Task: estimate the ωB97M-V//ωB97X-D3(BJ) result for gaseous W(CH3O)2Br3.
Answer: ground-state spin multiplicity 2